| formula | symmetry | method | result |
|---|---|---|---|
| Pd6PtZn | P4/mmm, #123 | DFT-r2SCAN | electrons per atom (filled shells, Pd 4d) 9.3; band centre from the Fermi level (filled shells, Pd 4d) -2.64 eV; electrons per atom (filled shells, Pt 5d) 9.0; band centre from the Fermi level (filled shells, Pt 5d) -2.88 eV; electrons per atom (filled shells, Zn 3d) 10; band centre from the Fermi level (filled shells, Zn 3d) -6.95 eV |
| Ag2Cu2Cl5 | P21/m | r2SCAN+U+rVV10 | electrons per atom (filled shells, Ag 4d) 9.9; band centre from the valence band top (filled shells, Ag 4d) -2.26 eV; electrons per atom (filled shells, Cu 3d) 9.6; band centre from the valence band top (filled shells, Cu 3d) -2.85 eV; electrons per atom (filled shells, Cl 3p) 5.6; band centre from the valence band top (filled shells, Cl 3p) -3.20 eV |
| PtSe2TeY4 | P2/m, #10 | r2SCAN+rVV10 | electrons per atom (filled shells, Y 4d) 2.1; band centre from the Fermi level (filled shells, Y 4d) -3.07 eV; electrons per atom (filled shells, Pt 5d) 8.9; band centre from the Fermi level (filled shells, Pt 5d) -3.57 eV; electrons per atom (filled shells, Te 5s) 1.6; band centre from the Fermi level (filled shells, Te 5s) -12.65 eV |
| V12Pt3As | Pmmm | DFT-r2SCAN | electrons per atom (filled shells, As 4p) 3.8; band centre from the Fermi level (filled shells, As 4p) -5.08 eV |
| Cs4P2S9 | C2/c | r2SCAN+rVV10 | electrons per atom (filled shells, Cs 5p) 6.0; band centre from the valence band top (filled shells, Cs 5p) -7.49 eV; electrons per atom (filled shells, P 3p) 2.8; electrons per atom (filled shells, S 3p) 4.6; band centre from the valence band top (filled shells, S 3p) -2.10 eV |
| Ag5Cl7 | P-1 | r2SCAN+rVV10 | electrons per atom (filled shells, Ag 4d) 9.7; band centre from the Fermi level (filled shells, Ag 4d) -2.70 eV; electrons per atom (filled shells, Cl 3p) 5.5; band centre from the Fermi level (filled shells, Cl 3p) -3.06 eV |
| Au2Ba6PtS | R3, #146 | DFT-r2SCAN | electrons per atom (filled shells, S 3p) 5.5; band centre from the Fermi level (filled shells, S 3p) -3.39 eV |
| Cs2F6PbRb | R-3m, #166 | DFT-r2SCAN | electrons per atom (filled shells, Cs 5p) 5.9; band centre from the valence band top (filled shells, Cs 5p) -6.94 eV; electrons per atom (filled shells, Rb 4p) 6.0; band centre from the valence band top (filled shells, Rb 4p) -9.22 eV; electrons per atom (filled shells, Pb 6s) 1.3; band centre from the valence band top (filled shells, Pb 6s) -5.87 eV |
| NbRh5Sc4 | P4/mmm, #123 | DFT-r2SCAN | electrons per atom (filled shells, Sc 3d) 1.8; band centre from the Fermi level (filled shells, Sc 3d) -2.76 eV; electrons per atom (filled shells, Nb 4d) 4.1; band centre from the Fermi level (filled shells, Nb 4d) -2.90 eV; electrons per atom (filled shells, Rh 4d) 8.4; band centre from the Fermi level (filled shells, Rh 4d) -3.04 eV |
| LaCo2Cu | R-3m | DFT-r2SCAN | electrons per atom (filled shells, La 5d) 2.3; band centre from the Fermi level (filled shells, La 5d) -2.34 eV; electrons per atom (filled shells, La 4f) 0.2; band centre from the Fermi level (filled shells, La 4f) -1.82 eV; electrons per atom (filled shells, Co 3d) 7.8; band centre from the Fermi level (filled shells, Co 3d) -2.35 eV |
| PTe2Zr2 | R-3m, #166 | r2SCAN+rVV10 | electrons per atom (filled shells, Te 5p) 4.3; band centre from the Fermi level (filled shells, Te 5p) -2.51 eV |
| Al2Cu4Pa | I4/mmm, #139 | DFT-r2SCAN | electrons per atom (filled shells, Pa 6d) 3.7; band centre from the Fermi level (filled shells, Pa 6d) -3.44 eV; electrons per atom (filled shells, Pa 5f) 1.7; band centre from the Fermi level (filled shells, Pa 5f) -1.63 eV; electrons per atom (filled shells, Cu 3d) 9.6; band centre from the Fermi level (filled shells, Cu 3d) -4.02 eV |
| AuCsH6Si | P1, #1 | DFT-r2SCAN | electrons per atom (filled shells, H 1s) 1.2; band centre from the valence band top (filled shells, H 1s) -2.89 eV |
| MgAu7 | Fm-3m | DFT-r2SCAN | electrons per atom (filled shells, Au 5d) 9.8; band centre from the Fermi level (filled shells, Au 5d) -4.54 eV |
| Bi2CaCdCs2 | P-4m2, #115 | r2SCAN+rVV10 | electrons per atom (filled shells, Bi 6p) 4.7; band centre from the valence band top (filled shells, Bi 6p) -0.98 eV |
| β-O6SU | - | DFT-r2SCAN | electrons per atom (filled shells, O 2p) 4.6; band centre from the valence band top (filled shells, O 2p) -2.67 eV |